First-principles data

CHGNet 0.3.0 (machine-learned potential) predicts that ordered Hg0.5Zn0.5S0.5Se0.5 (R3m, No. 160) (ε_biax = +3% in the (0001) plane, all other strains zero) (remark: without LO-TO splitting) has a highest phonon wavenumber at q = 0 (without LO–TO splitting) of 174 1/cm.
DFT-PBE gives ordered Sc0.75In0.25N (P-43m, No. 215) (+1% isotropic strain within the (111) plane) a mean atomic volume of 15.2 Å³ per atom.
DFT-PBEsol predicts that C15 ZrCo2 (Fd-3m, No. 227) has an average DOS within approximately ±0.2 eV of the Fermi level of 1.229 states/eV per atom.
DFT (r2SCAN) predicts that rock salt GaP (Fm-3m, No. 225) (remark: doubtful: it includes the strain energy of another functional's geometry) has a heat of formation of -0.04 eV/atom. Experiment gives GaP (cubic, F-43m) a formation enthalpy of -102 kJ/mol.